Computed values

PBEsol predicts that orthorhombic MoN4Nb2Ti [Pmm2] (remark: without LO-TO splitting) has a highest Γ-point phonon frequency of 673 cm^-1.
MACE-MPA-0 (machine-learned potential) predicts that trigonal Ni2Sn3 [P-3m1] (on the lattice of Ni2In3) (remark: without LO-TO splitting) has a highest Γ-point phonon frequency of 198 cm^-1.
PBEsol gives cubic Ir3W [Pm-3m] (remark: without LO-TO splitting) a highest Γ-point phonon frequency of 168 cm^-1.
PET-OMAD-S (machine-learned potential) predicts that orthorhombic Mo3TaW2 [Cmm2] (remark: without LO-TO splitting) has a highest Γ-point phonon frequency of 243 cm^-1.
PBEsol predicts that tetragonal AuCuIn2Se4 [I-4] (remark: without LO-TO splitting) has a highest Γ-point phonon frequency of 209 cm^-1.
r2SCAN predicts that orthorhombic ordered Sn0.5Ge0.5 [Pmna] (+1% uniaxial strain along [010]) (remark: without LO-TO splitting) has a highest Γ-point phonon frequency of 263 cm^-1.
HSE06+D3(BJ) gives NbZrS3Te [P3m1] (remark: without LO-TO splitting) a highest Γ-point phonon frequency of 385 cm^-1.
r2SCAN gives trigonal O6PtSeSr [P312] (remark: without LO-TO splitting) a highest Γ-point phonon frequency of 707 cm^-1.